Simulation summary

the gas-phase reaction ZnHI → ZnH + I; PBE0-D3(BJ); initial-state Zn-I bond length for the ligand that is lost 2.408 Å; cumulative Wiberg-Mayer bond order of the leaving ligand to the remaining fragment 0.49; reciprocal of the compliance constant of the bond that breaks 177 N/m; sum of Bader atomic charges over the leaving ligand in the reactant -0.45 e; bond snapping energy (electronic, unrelaxed fragments) 368 kJ/mol
the gas-phase reaction ZnI2 → ZnI + I; PBE0-D3(BJ); initial-state Zn-I bond length for the ligand that is lost 2.396 Å; cumulative Wiberg-Mayer bond order of the leaving ligand to the remaining fragment 0.58; reciprocal of the compliance constant of the bond that breaks 184 N/m; sum of Bader atomic charges over the leaving ligand in the reactant -0.39 e; bond snapping energy (electronic, unrelaxed fragments) 339 kJ/mol